We ran r2SCAN+rVV10 on the Li2SiO3(100)–Pb(111) interface (remark: this method failed a lab check: a work of adhesion's change between two substrates) and found that its interfacial work of separation is 0.290 J m⁻², its W_ad (capped at 2γ_metal) is 0.289 J m⁻² and its contact angle (CA) is 112 deg.

We ran r2SCAN+rVV10 with HSE06 band edges on rhombohedral Bi2Se3(0001) on cubic K2Se(111) and found that its valence-band edge of Bi2Se3 above that of K2Se is -0.894 eV and its conduction-band edge of Bi2Se3 above that of K2Se is -3.63 eV.

We ran r2SCAN+rVV10 on cubic Co2MnSi(110) deposited on perovskite CaSnO3(001), lattice match 2 (remark: this method failed a lab check: work of separation) and found that its interfacial work of separation is 1.70 J m⁻².

When rhombohedral RbHoO2(0001) deposited on CaFe2O4-type SrIn2O4(100) is calculated with r2SCAN+rVV10, the interfacial work of separation is 1.39 J m⁻² and the shortest interatomic distance across the interface is 2.59 Å.

When hexagonal Sr(0001) deposited on cubic Ar(111) is calculated with r2SCAN+rVV10, the shortest interatomic distance across the interface is 4.39 Å and the interfacial dipole shift is 0.481 eV.

When Cr3Si on top of InAlAs2(001) is calculated with r²SCAN, the interfacial energy is 1.98 J m⁻².

When orthorhombic GeSe(001) on orthorhombic Y3TaO7(100) is calculated with r2SCAN+rVV10 with HSE06 band edges, the valence-band edge of GeSe above that of Y3TaO7 is 3.49 eV and the conduction-band edge of GeSe above that of Y3TaO7 is -0.245 eV.

We ran r2SCAN+rVV10 on R-3m LiPb(10-11) on Fd-3m YRh2(100) and found that its interfacial work of separation is 2.20 J m⁻², its shortest interatomic distance across the interface is 2.61 Å and its Φ(LiPb) − Φ(YRh2) is -0.236 eV.

We ran r2SCAN+rVV10 on the anatase-structured TiO2(001)–In(101) interface (remark: this method failed a lab check: a work of adhesion's change between two substrates) and found that its interfacial work of separation is 0.670 J m⁻², its W_ad (capped at 2γ_metal) is 0.675 J m⁻² and its contact angle (CA) is 72.2 deg.

When orthorhombic AgCuS(110) on tetragonal CuInS2(110) is calculated with r2SCAN+rVV10 with HSE06 band edges, the valence-band edge of AgCuS above that of CuInS2 is 0.348 eV and the conduction-band edge of AgCuS above that of CuInS2 is 0.288 eV.

We ran r2SCAN+rVV10 on tetragonal SnO(001) deposited on kesterite Cu2ZnSnS4(100) and found that its interfacial work of separation is 0.479 J m⁻², its shortest interatomic distance across the interface is 2.45 Å and its interfacial dipole shift is -0.929 eV.

We ran r2SCAN+rVV10 with HSE06 band edges on monolayer MoS2 on Rh(100) (remark: this method failed a lab check: a barrier's change between two contacts, against spectra) and found that its n-type SBH is 0.880 eV and its p-type SBH is 1.20 eV.